Computed values

α-cristobalite SiO₂(101) with a single-silanol density of 4.9 nm⁻², reaction O-H* + InCl3 → O-InCl2* + HCl (first ligand exchange), simulation cell of area 1.63 nm² by r²SCAN+rVV10 → TS bond length of the new H-Cl bond 1.37 Å, TS bond length of the new In-O bond 2.06 Å, TS bond length of the scissile O-H bond 1.50 Å, TS bond length of the scissile In-Cl bond 3.11 Å
gas-phase reaction InCl2I → InClI + Cl by r²SCAN-D4//PBE0-D3(BJ) (remark: not checked against measurements) → BDE_298 349.0 kJ mol⁻¹
ZrO2 [P42/nmc], vanadium (V, which isn't a vacancy) on Zr's site by DFT-HSE06 (remark: less sure for a partly filled d or f shell; the host's gap may be too narrow; this method missed its lab check) → (-/2-) CTL above the VBM 4.83 eV, (-/2-) CTL below the CBM 0.91 eV
amorphous InGaZnO4 (cooled at 3 K/ps), In atom (neighbours O at 2.05, 2.06, 2.10, 2.23 and 2.25 Å; nearest metal In at 3.24 Å; 4.91 Å from the defect) at an O vacancy (charge +1; the missing O was bonded to 2 Ga and 1 Zn; nearest metals Ga at 1.6 Å, Zn at 1.7 Å, Ga at 2.1 Å, Zn at 3.6 Å and Zn at 3.6 Å) by LAK on r²SCAN geometries (remark: a learned potential made the glass; this form is never the stable one in HSE06) → s-like net spin within the atom's PAW radius 0.002 electrons, p-electron spin moment of the atom within its PAW sphere 0.001 electrons, d-orbital spin population in the atom's PAW sphere 0.000 electrons
otherwise hydrogen-covered germanium (110) face, band of the Ge-H stretch of GeH bonded to three Ge (2 modes per cell) at the reacting site after the step SiH4(g) → SiH3* + H* (at two bonded surface atoms (bare Ge and bare Ge)), simulation cell of 1.4 nm² by DFT-PBEsol (remark: the product may have lower forms) → harmonic vibrational frequency (intensity-weighted average) 1981 cm^-1
near-interfacial V_O center in the Al₂O₃ (amorphous)/β-Ga₂O₃(-201) stack, 4.4 Å from interface 2 in a-Al₂O₃, coordinated by 3 Al by DFT-HSE06 (remark: one site in one model) → M_tot (spin) for charge state +1 1 Bohr magnetons, shortest Al···Al separation across the vacancy, charge state +1 2.81 Å, highest Hirshfeld atomic spin density, on Al, q = +1 0.32 Bohr magnetons
gas-phase dissociative electron attachment e⁻ + PhCN → C7H4N (SMILES N#Cc1[c]cccc1) + H⁻, parent molecule: benzonitrile by B2GP-PLYP-D3(BJ)//ωB97X-D3(BJ) (remark: not checked against measurements) → thermochemical threshold Eth(0 K) 4.33 eV
alpha-Al₂O₃, La dopant on an Al site (La_{Al}), isotropic average, 1×10²⁰ cm⁻³ neutral defects, La displaced from the lattice site after relaxation by HSE06 (partly with r²SCAN force constants) + T-matrix and Boltzmann transport (remark: the same calculation in r2SCAN missed its lab check; may not be converged in the phonon mesh) → loss of lattice thermal conductivity (LTC) at 300 K 33 %, increase in inverse thermal conductivity at 300 K 13 m K/kW